compound	space group	method	refractive index n for 589 nm light polarised at 13° to the c axis	refractive index at 589 nm for light polarized along b	principal refractive index at 589 nm (30° from a)
C5H8F4N2O	C2/c	r²SCAN+rVV10 shifted to the HSE06 gap	1.55	1.57	1.60